Calculated properties

Calculations on Mg1 O6 Sn2 Te1 [Fm-3m, #225] (using the MgPb2TeO6 cell parameters) with r2SCAN (remark: doubtful) yield a directional harmonic mean hole mass ⟨1/mh*⟩⁻¹ of 0.597 m_e.

Calculations on Al2 Ga1 N3 [P63mc, #186] (+3.6% shear deformation between [1-100] and [0001]) with PET-MAD-S 1.6 (machine-learned potential) yield a total energy per atom referenced to zero strain of 4.539 meV/atom and a shear stress component of 3.817 GPa.